HSE06+SOC gives holes in beta-Li3TaO4 (C2/c) a thermopower S with 1e+18 carriers/cm³ at 300 K of 737 μV K⁻¹, a thermopower S with 1e+19 carriers/cm³ at 300 K of 539 μV K⁻¹, a thermopower S with 1e+20 carriers/cm³ at 300 K of 343 μV K⁻¹ and a thermopower S with 1e+21 carriers/cm³ at 300 K of 162 μV K⁻¹.

r2SCAN+rVV10 gives Rb3KS2 (P-4m2, tetragonal) an rms thermal displacement of Rb atoms parallel to c at 298 K of 0.158 Å, an rms displacement of Rb perpendicular to c at 298 K of 0.158 Å, an rms thermal displacement of K atoms parallel to c at 298 K of 0.165 Å, an rms displacement of K perpendicular to c at 298 K of 0.166 Å, an rms thermal displacement of S atoms parallel to c at 298 K of 0.147 Å and an rms displacement of S perpendicular to c at 298 K of 0.147 Å.

hybrid DFT (HSE06) predicts that Bi2CoO3(SO4) (Pbcm, orthorhombic) has an electronic contribution to the dielectric constant of 3.92, a refr. index of 1.98, an optical anisotropy Δn of 0.124, a R (below Eg) of 0.108 and an electronic part of the polarisability (αel) of 17.6 Å³ per formula unit.

r2SCAN+rVV10 predicts that MnC12N4H8Se2Cl2 (P-1, triclinic) (remark: without LO-TO splitting) has an ω_max(Γ) of 3211 cm^-1.

r2SCAN+SOC predicts that free carriers (electrons) in CdSnGeAsP (P1, triclinic) (remark: The undoped crystal's own electrons and holes change the coefficient by 10 μV/K or more up to 10²⁰ per cm³ at 300 K, up to 10²⁰ at 600 K and up to 10²⁰ at 900 K, and the second set's often at heavier doping and lower temperature too. Those values hang on the overlap, and on giving electrons and holes the same relaxation time. r2SCAN can close a real gap. HSE06 gives these bands a gap of 0.04 eV) has a largest ratio of power factor to scattering time at 600 K with a thermopower of at least 100 μV/K in magnitude of 20 ×10¹⁰ W/(m K² s) and a largest ratio of power factor to scattering time at 900 K with a thermopower of at least 100 μV/K in magnitude of 44 ×10¹⁰ W/(m K² s).

DFT (r2SCAN) gives Na3PaSn2S6 (C2/m, monoclinic) a mean phonon frequency ⟨ω⟩ for Na atoms of 136 cm^-1, a mean phonon frequency ⟨ω⟩ for Pa atoms of 112 cm^-1, a mean phonon frequency ⟨ω⟩ for Sn atoms of 79 cm^-1 and a mean phonon frequency ⟨ω⟩ for S atoms of 189 cm^-1.

HSE06+SOC gives free carriers (electrons) in Zn2Te3O8 (C2/c, monoclinic) a thermopower S with 1e+18 carriers/cm³ at 300 K of -665 μV K⁻¹, a thermopower S with 1e+19 carriers/cm³ at 300 K of -467 μV K⁻¹, a thermopower S with 1e+20 carriers/cm³ at 300 K of -270 μV K⁻¹ and a thermopower S with 1e+21 carriers/cm³ at 300 K of -83 μV K⁻¹.

r2SCAN+rVV10 predicts that NbIrS4 (Pmn21) has a mean phonon frequency ⟨ω⟩ for Ir atoms of 160 cm^-1, a mean phonon frequency ⟨ω⟩ for Nb atoms of 189 cm^-1 and a mean phonon frequency ⟨ω⟩ for S atoms of 296 cm^-1.

r2SCAN+U predicts that ZnCo3O7 (R-3, rhombohedral) (T = 600 K) has a phonon frequency at which cumulative κ_lat reaches 50% of the total of 80 cm^-1 and a phonon frequency at which cumulative κ_lat reaches 90% of the total of 208 cm^-1.

DFT (r2SCAN) predicts that BiNiSe (P213, cubic) has a maximum phonon energy of 25 meV.

DFT (r2SCAN) gives Sc2Se3 (Fddd) (at 300 K) a phonon frequency at which cumulative κ_lat reaches 50% of the total of 45 cm^-1 and a phonon frequency at which cumulative κ_lat reaches 90% of the total of 107 cm^-1.

DFT (r2SCAN) predicts that KHoW2O8 (C2/c, monoclinic) (T = 300 K) has an a-axis κph within one 100 nm crystallite of 2.0 W/m-K, a κL ∥ b (within one 100 nm grain) of 1.5 W/m-K and an intragrain lattice thermal conductivity along c for a grain size of 100 nm of 2.8 W/m-K.

DFT (r2SCAN) gives GeB4O7 (Pmn21, orthorhombic) (T = 600 K) an a-axis κph within one 100 nm crystallite of 4.4 W/m-K, a κL ∥ b (within one 100 nm grain) of 6.0 W/m-K and an intragrain lattice thermal conductivity along c for a grain size of 100 nm of 5.7 W/m-K.

DFT (r2SCAN) gives BaCa2MgSi2O8 (P-3, trigonal) (T = 600 K) a phonon frequency at which cumulative κ_lat reaches 50% of the total of 89 cm^-1 and a phonon frequency at which cumulative κ_lat reaches 90% of the total of 406 cm^-1.

DFT (r2SCAN) gives VP4 (C2/c) (at 600 K) an a-axis κph within one 100 nm crystallite of 11 W/m-K, a κL ∥ b (within one 100 nm grain) of 5.3 W/m-K and an intragrain lattice thermal conductivity along c for a grain size of 100 nm of 7.7 W/m-K.

r2SCAN+U gives NiTeO4 (Imma, orthorhombic) (T = 300 K) a lattice thermal conductivity (kL) of 15 W/m-K, a κL (isotopically pure) of 15 W/m-K, a κ_lat (grain size 100 nm) of 8.3 W/m-K, a lattice thermal diffusivity αL of 6.3 mm²/s, a heat capacity at constant volume (Cv) of 2.33 MJ/(m³ K) and a specific-heat-weighted anharmonic phonon linewidth in percent of frequency of 1.3.

DFT (r2SCAN) predicts that Ir3S8 (R-3, rhombohedral) (remark: may be too low, without LO-TO splitting) has a phonon cut-off frequency ν_max of 442 cm^-1.

r2SCAN+U and HSE06 predicts that Ca2TaVO6 (P21/c, monoclinic) has a maximum polar-mode LO frequency ωLO of 783 cm^-1.

DFT (r2SCAN) predicts that Eu(SeO3)Cl (Pnma, orthorhombic) has a u_rms(Cl) along a at 298 K of 0.152 Å, an RMS atomic displacement (Cl, b axis, 298 K) of 0.235 Å, an rms thermal displacement of Cl atoms parallel to c at 298 K of 0.142 Å, a u_rms(O) along a at 298 K of 0.162 Å, an RMS atomic displacement (O, b axis, 298 K) of 0.127 Å and an rms thermal displacement of O atoms parallel to c at 298 K of 0.153 Å.

DFT (r2SCAN) gives GaSbO4 (I41md, tetragonal) an rms atomic displacement of gallium per Cartesian direction at 0 K of 0.035 Å, an rms atomic displacement of antimony per Cartesian direction at 0 K of 0.027 Å and an rms atomic displacement of oxygen per Cartesian direction at 0 K of 0.052 Å.

hybrid DFT (HSE06) predicts that Co3InSnS2 (R-3m) has an electronic contribution to the dielectric constant of 20.1, a refr. index of 4.49, an optical anisotropy Δn of 1.064, a R (below Eg) of 0.404 and an electronic part of the polarisability (αel) of 22.2 Å³ per formula unit.

DFT (r2SCAN) predicts that BaCaCoN2 (C2/m, monoclinic) has a mean on-site interatomic force constant (IFC) for Ba of 93 N/m, a mean on-site interatomic force constant (IFC) for Ca of 113 N/m, a mean on-site interatomic force constant (IFC) for Co of 217 N/m and a mean on-site interatomic force constant (IFC) for N of 149 N/m.

r2SCAN+SOC predicts that valence-band holes in SiO2 (Fd-3m, cubic) has a thermopower S with 1e+18 carriers/cm³ at 900 K of 847 μV K⁻¹, a thermopower S with 1e+19 carriers/cm³ at 900 K of 648 μV K⁻¹, a thermopower S with 1e+20 carriers/cm³ at 900 K of 450 μV K⁻¹ and a thermopower S with 1e+21 carriers/cm³ at 900 K of 251 μV K⁻¹.

DFT (r2SCAN) gives Cu2GeO3 (Imm2, orthorhombic) (remark: has imaginary modes) a largest imaginary phonon frequency of -100 cm^-1.

DFT (r2SCAN) gives MgNb2O6 (Pbcn, orthorhombic) an rms atomic displacement of magnesium per Cartesian direction at 0 K of 0.051 Å, an rms atomic displacement of niobium per Cartesian direction at 0 K of 0.032 Å and an rms atomic displacement of oxygen per Cartesian direction at 0 K of 0.054 Å.

DFT (r2SCAN) gives Na3AgS2 (Ibam, orthorhombic) a calculated energy band gap of 2.68 eV.

HSE06+SOC gives free carriers (electrons) in CaZnOSe (P63mc, hexagonal) a thermopower S with 1e+18 carriers/cm³ at 300 K of -306 μV K⁻¹, a thermopower S with 1e+19 carriers/cm³ at 300 K of -129 μV K⁻¹ and a thermopower S with 1e+20 carriers/cm³ at 300 K of -34 μV K⁻¹.

r2SCAN+SOC predicts that SmTe2 (P4/nmm, tetragonal) (remark: The undoped crystal's own electrons and holes change the coefficient by 10 μV/K or more up to 10²⁰ per cm³ at 300 K, up to 10²¹ at 600 K and up to 10²¹ at 900 K, and the second set's often at heavier doping and lower temperature too. Those values hang on the overlap, and on giving electrons and holes the same relaxation time. r2SCAN can close a real gap) has an intrinsic Seebeck coefficient at 300 K of 1 μV K⁻¹, an intrinsic Seebeck coefficient at 600 K of 2 μV K⁻¹ and an intrinsic Seebeck coefficient at 900 K of 2 μV K⁻¹.

r2SCAN and r2SCAN+rVV10 gives Ba2LaInS5 (Cmc21) (remark: signs depend on the cell's orientation) a bare electronic contribution to r23 of -0.31 pm/V, a bare electronic contribution to r51 of 1.36 pm/V, a bare electronic contribution to r13 of 1.27 pm/V, a bare electronic contribution to r33 of -0.39 pm/V and a bare electronic contribution to r42 of -0.32 pm/V.

DFT (r2SCAN) gives Cr2VS4 (Cm, monoclinic) a cV(298 K) of 0.542 J g⁻¹ K⁻¹.

HSE06+SOC predicts that free carriers (electrons) in γ-Li3PS4 has a thermopower S with 1e+18 carriers/cm³ at 900 K of -726 μV K⁻¹, a thermopower S with 1e+19 carriers/cm³ at 900 K of -527 μV K⁻¹, a thermopower S with 1e+20 carriers/cm³ at 900 K of -330 μV K⁻¹ and a thermopower S with 1e+21 carriers/cm³ at 900 K of -138 μV K⁻¹.

r2SCAN+rVV10 gives BaCuInSe3 (Cmcm) a u_rms(In) along a at 298 K of 0.105 Å, an RMS atomic displacement (In, b axis, 298 K) of 0.125 Å, an rms thermal displacement of In atoms parallel to c at 298 K of 0.109 Å, a u_rms(Se) along a at 298 K of 0.109 Å, an RMS atomic displacement (Se, b axis, 298 K) of 0.110 Å and an rms thermal displacement of Se atoms parallel to c at 298 K of 0.104 Å.